First-principles data

compound; space group; system; theory; refractive index n at 589 nm from the HSE06 band structure; Δn at 589 nm (HSE06 bands)
Hf1 O8 Pb4 Ti1; P-4b2; wavelength: 589; HSE; 2.27; 0.017
wulfenite (lead molybdenum oxide); -; wavelength: 589; HSE; 2.29; 0.093